First-principles data

| crystal | symmetry | case | theory | remark | result |
|---|---|---|---|---|---|
| Nb4S4Te3Se | - | 2D slab | PBE | doubtful: it includes the strain energy of another functional's geometry | energy of mixing from NbSSe and NbSTe as such sheets -0.465 meV/atom |
| trigonal CdZnO2 (11-20) surface | P3m1, trigonal | 5.1 Å thick | PBEsol | - | computed band gap 1.13 eV |
| tetragonal ScInN2 | P4/mmm, tetragonal | - | SevenNet-0 (machine-learned potential) | - | volume 12.3 Å³/atom |
| orthorhombic Fe2CoNi (1 0 0) surface | Imm2, orthorhombic | 6.2 Å thick | LDA | doubtful: it includes the strain energy of another functional's geometry | surface energy 3.15 J/m2 |